Simulation summary

bare Ru(0001) slab, reaction RuCp2 → C10H9Ru* + H* (by C-H scission; RuCp2 = bis(cyclopentadienyl)ruthenium) at a full inhibitor layer of acetylacetone (enol) (bound by Hacac → C5H7O2* + ½ H2; 2.5 per nm²), lateral cell area 1.57 nm², under 10 Pa of gas
functional: transition-state theory on optB88-vdW//r2SCAN+rVV10
remark: not checked against measurements; assumes that the H is carried off; the inhibitors move aside, over an unknown barrier; with estimated vibrations
log10 of the net rate per site in s⁻¹, ignoring competing reactions (150 °C): -5.2
log10 of the net rate per site in s⁻¹, ignoring competing reactions (250 °C): -4.2
log10 of the net rate per site in s⁻¹, ignoring competing reactions (350 °C): -3.6

low-density a-InGaZnO4 model with ρ = 5.53 g·cm⁻³, O atom (bonded to 1 In, 1 Ga and 1 Zn; 3.62 Å from the defect) at an O vacancy holding two H (charge 0; as two H on metals; the missing O was bonded to 2 In, 1 Ga and 1 Zn; nearest metals Ga at 1.7 Å, Zn at 2.1 Å, In at 2.5 Å, In at 2.8 Å and Ga at 2.9 Å)
functional: DFT-r2SCAN
remark: such values missed their lab check; a learned potential made the glass
quadrupole coupling C_Q of ¹⁷O: 6.00 MHz
field-gradient asymmetry η: 0.56

clean NiAl(110) surface, Cl atom (bonded to Ga, and to Al of the surface; one of 2 alike) of intact adsorbed GaCl3, at a coverage of 1.08/nm²
functional: RPBE ΔSCF on r2SCAN+rVV10 geometries
remark: its lab check passed, but had no case like this; at best metastable, as a reacted form is lower
core-level Cl 2p3/2 binding energy (from the Fermi level, calibrated to one measured line): 198.51 eV

non-polar orthorhombic (Pbcn) HfO2 with Ge on 25% of the cation sites, stress-free, one quasi-random Hf24Ge8O64 cell
functional: DFT-PBEsol
remark: not checked against measurements
shortest edge of the pseudocubic cell: 4.818 Å
middle edge of the pseudocubic cell: 5.069 Å
longest edge of the pseudocubic cell: 5.561 Å

*Al(N(CH3)2)2 + *RhCl(CO)2 → *Al(N(CH3)2)2Cl + *Rh(CO)2 step over the Al–Rh-terminated RhAl (110) facet
functional: RPBE//rev-vdW-DF2
remark: the top lies below the separated reactants or products
activation barrier from the separately adsorbed reactants: -0.07 eV

monoclinic HfO2 (space group P21/c), point defect Re_Hf, under the most favourable growth conditions for the dopant, Δμ_Re = 0 eV and Δμ_Hf = -6.48 eV relative to the elemental phases
functional: r2SCAN with HSE06 band edges
remark: not checked against measurements
formation energy with Fermi level at valence band top (charge +3): -4.64 eV
formation energy with Fermi level at valence band top (charge +2): -3.40 eV
formation energy with Fermi level at valence band top (charge +1): -1.57 eV
formation energy with Fermi level at valence band top (charge 0): 1.35 eV
formation energy with Fermi level at valence band top (charge -1): 5.83 eV
formation energy with Fermi level at valence band top (charge -2): 10.90 eV

gas-phase dissociation MoCl4(NCMe)⁻ → MoCl3(NCMe)⁻ + Cl, NCMe: acetonitrile
functional: ωB97M-V//ωB97X-D3(BJ)
remark: not checked against measurements
dissociation energy at 0 K: 3.62 eV

gaseous Fe(hfac)2, hfac: hexafluoroacetylacetonato
functional: ωB97M-V//PBE0-D3(BJ)
ground-state spin multiplicity: 5